Calculated properties

| crystal | space group | functional | remark | result |
|---|---|---|---|---|
| orthorhombic La3NdO4Se3 | Amm2, No. 38 | DFT (r2SCAN) | 4f levels left out | E above hull 0.0 meV per atom; density 6.23 g/cm^3 |
| orthorhombic Ba8Sr | Cmcm, No. 63 | DFT (r2SCAN) | - | bulk modulus −V(∂P/∂V) 8.8 GPa |